Crystal	System	Functional	Remark	Electric quadrupole interaction constant C_Q(⁶⁷Zn) [MHz]
In-Ga-Zn oxide (amorphous, 5:1:3 metal atomic ratio)	Zn atom (bonded to 4 O at 1.91 to 2.07 Å), undefected host, quenched structure no. 1	r2SCAN with semicore states	such values missed their lab check; a learned potential made the glass	-23.4